First-principles data

Ni5Ge (Cmmm) by hybrid DFT (HSE06) (remark: doubtful) -> formation energy from the elements -0.2 eV/atom